Simulation summary

Task: estimate the BLYP result for monoclinic ordered Sn₀.₂₅Ge₀.₅Si₀.₂₅O₂ in Pm (remark: doubtful: it includes the strain energy of another functional's geometry).
Answer: ΔE_mix vs. P2/m Ge₃SiO₈ and P2/m Sn₃SiO₈ 26.66 meV per atom